HSE06 run on 4H-silicon carbide, Gd replacing Si (GdSi), Wyckoff 2a site, 4-fold coordinated by C, mean neighbour distance 1.88 Å finished: minimum Gd–C interatomic distance in charge state +1 = 2.24 Å, magnitude of the Gd displacement from its lattice site for defect charge +1 = 0.24 Å, minimum Gd–C interatomic distance in charge state 0 = 2.23 Å, magnitude of the Gd displacement from its lattice site for defect charge 0 = 0.18 Å, minimum Gd–C interatomic distance in charge state -1 = 2.23 Å, magnitude of the Gd displacement from its lattice site for defect charge -1 = 0.07 Å
r2SCAN-D4//ωB97X-D3(BJ) run on gas-phase dissociative ionization e⁻ + Ru(allyl)I(CO)2 → Ru(allyl)(CO)2 + I⁺ + 2 e⁻ (remark: not checked against measurements; includes a large, rough spin-orbit shift) finished: minimum energy thermochemically required for the reaction at 0 K = 12.64 eV
rev-vdW-DF2 run on Co(CH3CH(CH3)NCHCHNC(CH3)CH3)(iPr-dad) adsorbed on Al/Co-terminated CoAl(110), iPr-dad: 1,4-diisopropyl-1,4-diazabutadiene (remark: the program warned about an electronic state) finished: minimum adsorbate–surface Co–Al distance = 2.19 Å, nearest-neighbor distance from adsorbate Co to surface Co = 2.49 Å, minimum adsorbate–surface N–Co distance = 2.03 Å, minimum adsorbate–surface C–Co distance = 1.96 Å, minimum adsorbate–surface C–Al distance = 2.36 Å, minimum adsorbate–surface N–Al distance = 1.96 Å
optB88-vdW//rev-vdW-DF2 run on acac loss from adsorbed Ir(C2H4)(acac), giving Ir(C2H4)* + acac*, on Ir(111), acac: acetylacetonate (remark: the same calculation in rev-vdW-DF2 missed its lab check; no saddle, and the path may rise further) finished: maximum energy along the proposed reaction path, relative to the adsorbed reactant = 0.45 eV
ωB97M-V//ωB97X-D3(BJ) run on the gas-phase dissociation Cu(CO)2⁺ → Cu(CO)⁺ + CO (remark: not checked against measurements) finished: dissociation energy D_0 = 1.62 eV
HSE06-D3(BJ)//r2SCAN+rVV10 with a ωB97M-V cluster correction run on α-cristobalite SiO2(101) surface with 4.9 single silanols/nm², etch step (*O)3SnF + HF(g) + H2O(g) → (*O)2SnF2···*OH + H2O(g) (HF adding across the Sn-O back bond, with H2O as the proton's relay; Sn in place of the reacting Si atom), 1.63 nm² surface cell (remark: not checked against measurements) finished: E_coads (both molecules before reaction, negative when bound) = -1.66 eV, net energy change from isolated reactants to isolated products = -0.78 eV, energy change on forming the adsorbed products from the separated reactants = -1.51 eV, E_des of the gaseous product = 0.73 eV
RPBE//rev-vdW-DF2 run on CNC(CH3)NC on the (0001) surface of ruthenium (remark: the same calculation in rev-vdW-DF2 missed its lab check) finished: E_form (ref. CH4(g), NH3(g), H2(g)) = 6.25 eV
r2SCAN-D4/SMD//B3LYP-D4 run on H3O⁺-assisted cleavage of the Si–O bond by HF in water for the SiF3-OSi(OH)F2 cluster model of SiO2, associative reaction path, 1 M etchant as a preformed complex, 3 added explicit waters (remark: this method missed its lab check) finished: relative Gibbs energy of the pre-reactive complex (25 °C, separated reactants as zero) = 24.4 kJ/mol, G(TS1) − G(separated reactants) for Si–F formation at 25 °C = 37.1 kJ/mol, Gibbs free energy of the first intermediate (adduct) relative to the separated reactants at 25 °C = 15.4 kJ/mol, ΔG of TS2 vs. separated reactants (Si–O formation, 25 °C) = 32.4 kJ/mol, relative free energy at 25 °C of the adduct formed as the second intermediate, with the sum of the isolated reactants set to zero = 24.9 kJ/mol, ΔG(separated reactants → adduct IM3) at 25 °C = 29.6 kJ/mol
harmonic transition-state theory on r2SCAN+rVV10//rev-vdW-DF2 run on the reaction AlH2* → AlH* + H* on Cu(111) (remark: the same calculation in rev-vdW-DF2 missed its lab check on barriers) finished: log10 of the forward rate constant in s⁻¹ at 200 °C = 12.7, log10 of the forward rate constant in s⁻¹ at 300 °C = 12.7, log10 of the forward rate constant in s⁻¹ at 400 °C = 12.8, log10 of the site-normalized backward rate constant in s⁻¹ at unit coverages, 300 °C = 11.3
HSE06 on r2SCAN geometries run on amorphous InGaZnO4, O vacancy (charge +1; the missing O was bonded to 1 In, 1 Ga and 2 Zn; nearest metals Zn at 1.6 Å, Ga at 1.9 Å, Zn at 2.3 Å, In at 3.0 Å and Ga at 3.2 Å) (remark: not checked against measurements; a learned potential made the glass; the structure isn't a minimum in HSE06; this form is never the stable one in HSE06) finished: rms width of the whole ESR spectrum from In, Ga and H hyperfine coupling = 48.6 mT, standard deviation of the full EPR spectrum due to In, Ga and H hyperfine splittings excluding the largest-contributing nucleus = 8.5 mT, participation ratio (PR) of the spin density as a fraction of a roughly 170-atom cell = 0.042
ωB97M-V//ωB97X-D3(BJ) run on gaseous LaBr2⁻, anion of: lanthanum dibromide finished: multiplicity of the most stable spin state = 1
CCSD(T)//ωB97X-D3(BJ) run on the gas-phase dissociative ionization e⁻ + Y(SH) → Y⁺ + SH + 2 e⁻ (remark: not checked against measurements; a ground state's spin is unsure) finished: minimum energy thermochemically required for the reaction at 0 K = 10.05 eV
ωB97M-V without VV10//ωB97X-D3(BJ) run on gaseous CuCp(CO), name: carbonyl(cyclopentadienyl)copper finished: μ = 1.09 D
r²SCAN run on a-InGaZnO (In:Ga:Zn = 5:1:6), O atom (neighbours Zn at 1.90 Å (which has 3 O), In at 2.18 Å (5 O), In at 2.20 Å (5 O), In at 2.39 Å (6 O); 2.73 Å from the defect) at interstitial H (charge 0; as H on metal; nearest metals Zn at 1.7 Å, Zn at 1.8 Å, Ga at 2.9 Å, In at 3.0 Å and Zn at 3.1 Å) (remark: a learned potential made the glass; the structure isn't a minimum in HSE06; this form is never the stable one in HSE06) finished: isotropic ¹⁷O hyperfine constant a_iso = -7.6 MHz, smallest-magnitude principal value of the ¹⁷O hyperfine tensor = 5.8 MHz, intermediate-magnitude principal value of the ¹⁷O hyperfine tensor = 5.9 MHz, ¹⁷O HFC tensor principal value of greatest magnitude = -34.7 MHz
HSE06-D3(BJ)//r2SCAN+rVV10 run on amorphous Al2O3 surface with an OH density of 7.2 nm⁻², reaction Mo(CO)6 → Mo(CO)5* + CO at a full inhibitor layer of ethanol (bound by EtOH + OH* → C2H5O* + H2O; 5.4 per nm²), 1.11 nm² supercell (remark: not checked against measurements; a surface atom is drawn up, over an unknown barrier; one patch of a glass that a learned potential made; the slab has a lower form) finished: reaction energy before product desorption, relative to the separated reactants = 1.92 eV, E(separated products) − E(separated reactants) = 2.01 eV
RPBE run on N solute at the CSL-matched Rh(111)‖Ti(0001) interface, interfacial solute density of one atom per 1.00 nm², 16:13 surface cells in coincidence at 13.9°, titanium layer strained by 1.6% and 1.6% (remark: the same calculation in r2SCAN missed its lab check; an idealized interface, with no sites tried inside the Ti; a lower, rearranged form isn't counted; the conductor would break within itself first) finished: ΔW_sep per solute atom (Rice-Wang), solute on the Rh fracture surface, negative for embrittlement = 1.32 eV
PBEsol ΔSCF on r2SCAN+rVV10 geometries run on clean Mo(110) surface, O atom (bonded to 3 Mo of the surface) of reacted SOCl2 (split into S (on Mo), O (on Mo) and 2 × Cl (on Mo)), surface coverage 0.89 nm⁻² (remark: not checked against measurements; other products may be lower) finished: O 1s core-level shift (CLS) from O bound to S in gas-phase SOCl2 after conversion to the vacuum scale by adding the adsorbate-free surface's work function = -3.98 eV
r2SCAN+rVV10 run on clean Ge(001)-(2×1) surface, reaction SiH2Cl2(g) → SiHCl2* + H* (dissociative adsorption; SiHCl2 goes to the Sn atom and H to the Ge atom) at neighbouring atoms of two dimers in one row (bare Ge and bare Sn), 2.56 nm² surface cell (remark: not checked against measurements) finished: reactant adsorption energy (negative if bound) = -0.38 eV, reaction energy relative to the separated reactants = -1.03 eV
PBE0-D3(BJ)//ωB97X-D3(BJ) run on dissociative electron attachment to gas-phase CF3CF2CHF2 forming CF3⁻ and CHF2CF2, parent molecule: 1,1,1,2,2,3,3-heptafluoropropane (remark: not checked against measurements) finished: minimum energy thermochemically required for the reaction at 0 K = 2.23 eV
r²SCAN run on adsorbed atomic Pt on the Si-terminated surface of (001)-oriented I4/mmm Pt2Si, unreconstructed, termination with the lowest surface energy (remark: this method missed its lab check on pure metals' adatoms; this ideal face wouldn't be stable in equilibrium) finished: migration energy = 0.27 eV, activation energy for diffusion (formation + migration), stoichiometric crystal at 300 °C = 1.03 eV
PBEsol run on Hf0.5Zr0.5O2 with the monoclinic P21/c structure, Al acceptors on 6.25% of the cation sublattice, O-site vacancies (1.56%) providing charge compensation, in-plane lattice fixed to the polar phase's (001) plane at -3% biaxial strain, most stable orientation of this phase, one Hf15Zr15Al2O63 special quasirandom structure (remark: not checked against measurements) finished: energy difference from the polar Pca2_1 film, E − E_film(Pca2_1) = -42.1 meV per formula unit
r2SCAN with semicore states run on amorphous indium-zinc oxide (1:2 In:Zn), O atom (bonded to 2 In and 2 Zn at 2.04 to 2.13 Å) (the higher in coupling of 2 such), quenched structure 2, no defects (remark: such values missed their lab check; a learned potential made the glass) finished: ¹⁷O quadrupolar coupling constant C_Q = 2.84 MHz
CCSD(T)//ωB97X-D3(BJ) run on reaction B(O)H(g) + e⁻ → BO(g) + H⁻(g) (remark: not checked against measurements) finished: minimum energy thermochemically required for the reaction at 0 K = 4.02 eV
PBEsol run on rock-salt HfN [Fm-3m] (remark: not checked against measurements) finished: total Fermi surface area, summed over both spins = 47.3 Å⁻², Fermi velocity averaged over the Fermi surface = 11.5 ×10⁵ m/s, N(EF) = 0.301 states/(eV atom)
HSE06 run on Ru adatom on free-standing monolayer h-BN (remark: such sites, shapes and spins missed their lab check) finished: dNN(Ru–B), q = -1 = 2.28 Å, Bader charge of the Ru atom in charge state -1 = -0.37 e
r2SCAN-D4//ωB97X-D3(BJ) run on gas-phase dissociative electron attachment e⁻ + SiH3(iPr-amd) → SiH3 + iPr-amd⁻, iPr-amd: N,N'-diisopropylacetamidinato (remark: not checked against measurements) finished: minimum energy thermochemically required for the reaction at 0 K = 1.74 eV
optB88-vdW//rev-vdW-DF2 run on splitting of surface-bound Mo(NH)Br into surface-bound Mo(NH) and one bromine adatom on the (001) face of beta-Mo2N terminated by molybdenum and nitrogen (remark: this method puts whole depositions too far uphill; the program warned about an electronic state) finished: ΔrE for separately adsorbed species = 0.64 eV
r2SCAN-D4//ωB97X-D3(BJ) run on gas-phase dissociative ionization e⁻ + BuPO3H2 → nBu⁺ (rearranged) + PO(OH)2 + 2 e⁻, parent molecule: butylphosphonic acid (remark: not checked against measurements) finished: minimum energy thermochemically required for the reaction at 0 K = 10.62 eV
PBE0-D3(BJ)//ωB97X-D3(BJ) run on reaction GeH2I2(g) + e⁻ → GeH2I(g) + I⁻(g) (remark: not checked against measurements) finished: minimum energy thermochemically required for the reaction at 0 K = -0.25 eV
ωB97M-V/SMD//B3LYP-D4 run on the aqueous cleavage of the Si-N bond of Si(NH2)3-NH2 (a cluster model of silicon nitride) by water (helped by NH4⁺), 3 further explicit waters, etchant at 1 mol/L, an alternative to the lowest path found, associative path (remark: this method missed its lab check; ωB97M-V's Si-N barriers are far below those from measured etch rates) finished: effective activation Gibbs energy at 25 °C (maximum rise above the lowest preceding minimum, reactants included) = 46.0 kJ/mol
ωB97M-V//ωB97X-D3(BJ) run on gas-phase dissociative ionization e⁻ + Si(nPr)Cl3 → SiCl3⁺ + nPr + 2 e⁻ (remark: not checked against measurements) finished: minimum energy thermochemically required for the reaction at 0 K = 11.71 eV
DD-PBE0 on r2SCAN geometries run on interstitial Ca in a-SiCN:H with 39 at.% H, net charge +1, Fermi energy at midgap, cell average over ground-state sites (remark: not checked against measurements; the glass is a bond-switching model; charge or spin leaves the guest in some cells; the glass settled further in some cells) finished: insertion energy relative to an isolated Ca atom = -1.59 eV